Within HSE06, SrAsP2 (space group Cm) (remark: doubtful: it includes the strain energy of another functional's geometry) is found to have a ΔE$_{mix}$ vs. C2/m SrP$_3$ and C2/m SrAs$_3$ of 16.75 meV per atom.
Co$_3$Cu (space group P4/mmm) was studied in PBEsol+SOC, where its theoretical band gap equals 0.00 eV.